compound & symmetry & system & method & remark & result \\
\hline
Sr$_2$HfNbS$_6$ & P4/mmm & - & r2SCAN & - & density of states within about 0.2 eV of the Fermi level 0.220 states/eV per atom \\
Ni5CuGa4 & P4/mmm & -0.8% biaxial strain in the (001) plane & PET-OMAD-S (machine-learned potential) & - & volume 11.6 Å³ per atom \\
Hf$_4$TiN$_4$ & I4/m & - & MACE-MPA-0 (machine-learned potential) & - & bulk modulus 229 GPa \\
VW3N5 & Cm & - & PBEsol+DMFT & - & computed band gap 0.00 eV \\
aluminum monosulfide & I4/mmm & - & SCAN & - & volume 17.4 Å³ per atom \\
wollastonite-type calcium metagermanate & - & +2.4% biaxial strain in the (001) plane, other dimensions held & PBEsol & - & electron effective mass 0.44 electron masses \\
Co$_3$Pt$_2$ & P$\bar{3}$m1 & - & PBEsol & - & magnetic moment 1.08 μB per atom \\
silver orthophosphate & P$\bar{4}$3n & -0.8% uniaxial strain along [001] & PBEsol & - & median energy of the optical transitions 6.481 eV; energy relative to the unstrained cell 0.169 meV/atom; uniaxial stress, positive in tension -0.438 GPa \\
C4H10N4Se2 & P-1 & at 4 GPa & rVV10 & doubtful & hole mass (harmonic mean over directions) 1.458 m_e \\
Cs$_2$HfBr$_5$I & I4mm & - & rev-vdW-DF2 & - & onset of strong absorption (10 per μm) 2.969 eV; reflectance at 589 nm 14.64 %; refractive index at 589 nm 2.240; extinction coefficient at 589 nm 0.000; refractive index at 193 nm 2.353; extinction coefficient at 193 nm 0.885 \\
La$_2$Rh$_3$Zn & R$\bar{3}$m & - & PET-MAD-S 1.6 (machine-learned potential) & without LO-TO splitting & highest zone-center phonon 255 cm⁻¹ \\
Cs$_2$TlAlCl$_6$ & P4/mmm & - & PET-OMAD-S (machine-learned potential) & - & bulk modulus 20 GPa \\